α-cristobalite SiO2(101) with 2.4 OSiMe3 and 2.4 OH per nm², reaction O-H* + SiMe3(NMe2) → O-SiMe3* + HNMe2 (first ligand exchange), slab model with a 1.63 nm² lateral cell by RPBE//r2SCAN+rVV10 (remark: not checked against measurements) => pre-reaction adsorption energy, negative when bound 1.40 eV, reaction energy after desorption of the gaseous product, relative to the separated reactants 0.48 eV, reaction energy excluding product desorption (separated reactants to adsorbed products) 0.65 eV, energy needed to release the adsorbed product into the gas phase -0.17 eV
silicon (100) surface in the 2×1 reconstruction with one hydrogen atom at each end of every dimer, etch step (*Si)2(*SiH)CH + HCl(g) → (*Si)(*SiH)CH2 + *SiCl (HCl breaking the C-Si back bond; C in place of the reacting Si atom), simulation box with 1.18 nm² in-plane area by RPBE//r2SCAN+rVV10 (remark: not checked against measurements) => initial-state adsorption energy Ead (negative for binding) 0.12 eV, product energy minus the sum of the isolated reactant energies 0.34 eV